Computed values

| Formula | Space group | Case | Method | Remark | Energy of substitution [eV] |
|---|---|---|---|---|---|
| V6RhPt | Pm-3, cubic | Pd_Rh, 1 in 4 | hybrid DFT (HSE06) | - | 1.09 |
| Cd3Hg5Se8 | Pm, monoclinic | In_Cd (site 1 of 3), 1 in 6 | hybrid DFT (HSE06) | - | 0.54 |
| RbAuTe | P6_3/mmc, hexagonal | Ba_Rb, 1 in 8 | vdW-DF | doubtful | -0.98 |
| Be4CoAl | F-43m, cubic | Ir_Co, 1 in 8 | SevenNet-0 (machine-learned potential) | - | -0.92 |
| In2GaAs2Sb | Pmm2, orthorhombic | Si_Ga (next to 4 As), 1 in 4 | hybrid DFT (HSE06) | doubtful | 1.46 |
| Ba2RhAgN | P4/mmm, tetragonal | Au_Ag, 1 in 6 | hybrid DFT (HSE06) | - | -0.90 |
| In3Ga2As2Sb3 | R3m, rhombohedral | Te_As (next to 4 In), 1 in 8 | DFT-LDA | doubtful: it includes the strain energy of another functional's geometry | 0.25 |
| FePd3 | I4/mmm | Mo substituting for Fe, 1 in 8 | MACE-MPA-0 (machine-learned potential) | - | 0.19 |